| compound | theory | bulk modulus [GPa] | measured |
|---|---|---|---|
| antifluorite Li2S | PBEsol+D3(BJ) | 47 | bulk modulus 52 GPa |